CuNaH2S2 [C2] / DFT (r2SCAN) / mean atomic volume 19.4 Å³/atom